DFT results

Task: estimate the r²SCAN result for Nb2InB [R-3m].
Answer: niobium 4d occupation number per atom 4.1, occupied Nb 4d band center relative to the Fermi level -2.48 eV, indium 5s occupation number per atom 1.1, occupied In 5s band center relative to the Fermi level -5.65 eV, indium 5p occupation number per atom 2.1 and occupied In 5p band center relative to the Fermi level -2.91 eV

Q: What does r²SCAN give for ZrNbGe2Sb2 [P4mm]?
A: The germanium 4p occupation number per atom is 2.7, the occupied Ge 4p band center relative to the Fermi level is -3.54 eV, the antimony 5s occupation number per atom is 1.6, the occupied Sb 5s band center relative to the Fermi level is -9.58 eV, the antimony 5p occupation number per atom is 3.3 and the occupied Sb 5p band center relative to the Fermi level is -3.15 eV.

Task: estimate the r2SCAN+rVV10 result for C20H12N4S4 [P-1, No. 2].
Answer: sulfur 3p occupation number per atom 3.9 and band center ε_3p − E_VBM of occupied S states -3.08 eV

Q: What does r²SCAN give for V6NiGe [Pm-3, No. 200]?
A: The germanium 4p occupation number per atom is 3.2 and the occupied Ge 4p band center relative to the Fermi level is -3.94 eV.

Q: What does r²SCAN give for Ba3Nb5O15 [P4/mbm]?
A: The barium 5p occupation number per atom is 5.9, the occupied Ba 5p band center relative to the Fermi level is -13.43 eV, the niobium 4d occupation number per atom is 2.6, the occupied Nb 4d band center relative to the Fermi level is -6.25 eV, the oxygen 2p occupation number per atom is 4.9 and the occupied O 2p band center relative to the Fermi level is -5.02 eV.

Q: What does r2SCAN+rVV10 give for C14H6Ag2N2NiO10 [P-1]?
A: The silver 4d occupation number per atom is 9.9, the band center ε_4d − E_VBM of occupied Ag states is -1.92 eV, the nickel 3d occupation number per atom is 8.2, the band center ε_3d − E_VBM of occupied Ni states is -1.76 eV, the carbon 2p occupation number per atom is 2.3 and the band center ε_2p − E_VBM of occupied C states is -5.80 eV.

Q: What does r2SCAN+rVV10 give for FrNi2Te3 [P-3m1, No. 164]?
A: The nickel 3d occupation number per atom is 8.9, the band center ε_3d − E_VBM of occupied Ni states is -1.70 eV, the tellurium 5s occupation number per atom is 1.8, the band center ε_5s − E_VBM of occupied Te states is -11.47 eV, the tellurium 5p occupation number per atom is 4.5 and the band center ε_5p − E_VBM of occupied Te states is -3.10 eV.

Task: estimate the r2SCAN+rVV10 result for Ba3LuYS6 [R-3c, No. 167].
Answer: barium 5p occupation number per atom 6.0, band center ε_5p − E_VBM of occupied Ba states -11.82 eV, lutetium 5d occupation number per atom 2.1, lutetium 4f occupation number per atom 14, band center ε_4f − E_VBM of occupied Lu states -3.21 eV and yttrium 4d occupation number per atom 1.8

Q: What does r²SCAN give for Ti4IrIn [C2/m, No. 12]?
A: The indium 5p occupation number per atom is 2.7 and the occupied In 5p band center relative to the Fermi level is -2.93 eV.

Task: estimate the r²SCAN result for Y3Zn3Ga8 [Immm].
Answer: yttrium 4d occupation number per atom 2.4, occupied Y 4d band center relative to the Fermi level -2.56 eV, zinc 3d occupation number per atom 9.9, occupied Zn 3d band center relative to the Fermi level -7.85 eV, gallium 4s occupation number per atom 1.1 and occupied Ga 4s band center relative to the Fermi level -7.15 eV

Q: What does r²SCAN give for La3FeC4 [C2/m, No. 12]?
A: The carbon 2p occupation number per atom is 3.1 and the occupied C 2p band center relative to the Fermi level is -4.58 eV.

Task: estimate the r2SCAN+rVV10 result for Ba6RhAs2Br3 [C2/m].
Answer: barium 5p occupation number per atom 6.0, band center ε_5p − E_VBM of occupied Ba states -12.84 eV, rhodium 4d occupation number per atom 9.2, band center ε_4d − E_VBM of occupied Rh states -0.56 eV, arsenic 4s occupation number per atom 1.8 and band center ε_4s − E_VBM of occupied As states -8.29 eV

Task: estimate the r²SCAN result for HfTiCo2Ir2Zn2 [P-4m2].
Answer: hafnium 5d occupation number per atom 3.3, occupied Hf 5d band center relative to the Fermi level -2.98 eV, titanium 3d occupation number per atom 2.9, occupied Ti 3d band center relative to the Fermi level -2.37 eV, cobalt 3d occupation number per atom 7.9 and occupied Co 3d band center relative to the Fermi level -1.77 eV

Task: estimate the r²SCAN result for Nb4AuSiC2 [P-6m2, No. 187].
Answer: carbon 2p occupation number per atom 3.2 and occupied C 2p band center relative to the Fermi level -4.64 eV

Q: What does r2SCAN+rVV10 give for Cr2Te2Se [R-3m]?
A: The selenium 4p occupation number per atom is 4.8 and the band center ε_4p − E_VBM of occupied Se states is -4.22 eV.

Q: What does r²SCAN give for CaCu2In2 [C2/m, No. 12]?
A: The copper 3d occupation number per atom is 9.8, the occupied Cu 3d band center relative to the Fermi level is -3.18 eV, the indium 5s occupation number per atom is 1.3, the occupied In 5s band center relative to the Fermi level is -5.59 eV, the indium 5p occupation number per atom is 2.6 and the occupied In 5p band center relative to the Fermi level is -2.64 eV.